Compound  Space group  System  Functional  Remark  Result
C16H36I8N4O4Pb3  P-1  -  HSE06  -  theoretical least direct gap 3.92 eV; theoretical band gap with spin-orbit coupling 3.12 eV; theoretical least direct gap with spin-orbit coupling 3.14 eV
Pt8In2Bi  P4/mmm  -  r2SCAN  -  mean Bader basin volume (Pt) 18.3 Å³; mean Bader basin volume (In) 12.7 Å³; mean Bader basin volume (Bi) 20.1 Å³
orthorhombic La2NiPd  No. 38  -  r2SCAN  -  permittivity at 633 nm (ε1) -3.9; permittivity at 633 nm (ε2) 19
monoclinic Tl3LaEr2Te6  No. 12  -  r2SCAN+rVV10  -  nearest neighbours (Er–Te) 3.06 Å; nearest neighbours (La–Te) 3.19 Å; nearest neighbours (Tl–Te) 3.38 Å
LaIr3AuB  P6/mmm  -  r2SCAN  -  unscreened plasma energy of free electrons 4.16 eV; least unscreened plasma energy over polarisations 3.47 eV; lowest plasmon 18.83 eV; plasmonic quality −ε1/ε2 at 633 nm 0.27; sunlight absorbed by an opaque piece 40 %; daylight through a 10 nm film 32 %
monoclinic NaMnI4  No. 12  -  HSE06  -  theoretical band gap 0.00 eV
Rh2S3  R-3  -  r2SCAN + SOC  -  valence spin splitting 0.00 meV; valence spin splitting coefficient α 0.00 eV Å; conduction spin splitting 0.00 meV; conduction spin splitting coefficient α 0.00 eV Å
monoclinic La4SnPS2  No. 10  -  r2SCAN+rVV10  metallic, and in good metals electrons carry most of the heat  bulk over shear modulus 1.76; longitudinal sound speed 4.67 km/s; transverse sound speed 2.65 km/s; mean sound speed 2.95 km/s; Debye temperature 288 K; minimum lattice thermal conductivity 0.60 W/(m K)
trigonal Rb3Na(TeO3)2  No. 164  -  r2SCAN shifted to the HSE06 gap  -  onset of direct absorption at 1 per μm 4.71 eV; theoretical onset above band gap 0.18 eV; onset of direct absorption at 10 per μm 4.81 eV; direct absorption at 589 nm 0.00 per μm; efficiency of an ideal solar cell 0.5 μm thick by direct absorption 0.0 %
hexagonal LaPdPt3B  No. 191  -  r2SCAN  -  colour CIELAB (L*) 80; colour CIELAB (a*) 0.00; colour CIELAB (b*) 1; colour CIELAB (C*) 1
rhombohedral Ba12PtAu6  No. 148  -  r2SCAN  -  elastic constant (C15) 2.2 GPa
trigonal BiScNpO6  No. 163  -  r2SCAN  -  volume 14.3 Å³ per atom
hexagonal YbGaAl  No. 194  -  r2SCAN  metallic, and in good metals electrons carry most of the heat  bulk over shear modulus 1.17; longitudinal sound speed 4.25 km/s; transverse sound speed 2.69 km/s; mean sound speed 2.96 km/s; Debye temperature 322 K; minimum lattice thermal conductivity 0.72 W/(m K)
tetragonal Sr5Ga2Sb  No. 140  121Sb Mössbauer spectroscopy  r2SCAN  -  isomer shift against InSb (Sb) 1.22 mm/s; quadrupole coupling (Sb) -1.33 mm/s; field gradient Vzz (Sb) 3.03 ×10²¹ V/m²; field gradient's asymmetry (Sb) 0.00
Ca2Cu2Sn  C2/c  -  r2SCAN  -  elastic constant (C46) 1.8 GPa
tetragonal Mg9ZnGa2  No. 123  -  r2SCAN  -  electrons per atom (filled shells, Zn 3d) 10; band centre from the Fermi level (filled shells, Zn 3d) -7.39 eV; electrons per atom (filled shells, Ga 4s) 1.7; band centre from the Fermi level (filled shells, Ga 4s) -6.09 eV; electrons per atom (filled shells, Ga 4p) 3.6; band centre from the Fermi level (filled shells, Ga 4p) -2.46 eV
tetragonal Cs2ZrIBr5  No. 107  -  r2SCAN+rVV10  -  shear modulus 8.0 GPa; Young's modulus 20.4 GPa; Poisson ratio 0.27; density 4.46 g/cm³; hydrostatic bulk modulus 14.6 GPa; universal anisotropy index 0.56
triclinic LaNCl3  No. 2  -  r2SCAN+rVV10 shifted to the HSE06 gap  -  onset of direct absorption at 1 per μm 5.88 eV; theoretical onset above band gap 0.15 eV; onset of direct absorption at 10 per μm 6.09 eV; direct absorption at 589 nm 0.00 per μm; efficiency of an ideal solar cell 0.5 μm thick by direct absorption 0.0 %
CsTl3F6  P21/c  -  r2SCAN  -  mean Bader basin volume (Cs) 36.6 Å³; mean Bader basin volume (Tl) 26.0 Å³; mean Bader basin volume (F) 16.8 Å³
CuAu3ZnGa  P21/m  -  r2SCAN  -  mean interband ε2 from 800 to 2500 nm 54
PdAg2F  P-6m2  -  r2SCAN  -  field gradient Vzz (Ag) -5.48 ×10²¹ V/m²; field gradient's asymmetry (Ag) 0.00; field gradient Vzz (F) 7.69 ×10²¹ V/m²; field gradient's asymmetry (F) 0.00
tetragonal Tl3Au2Br7  No. 139  -  r2SCAN+rVV10  -  reflectance (450 nm) 14 %; reflectance (550 nm) 11 %; reflectance (633 nm) 19 %; reflectance (650 nm) 23 %
Cr19S30  P-1  -  r2SCAN  -  net magnetic moment 1.10 μB per atom
TaRh2Ir  P4/mmm  -  r2SCAN  -  elastic constant (C11) 491 GPa; elastic constant (C12) 230 GPa; elastic constant (C13) 209 GPa; elastic constant (C33) 493 GPa; elastic constant (C44) 223 GPa; elastic constant (C66) 231 GPa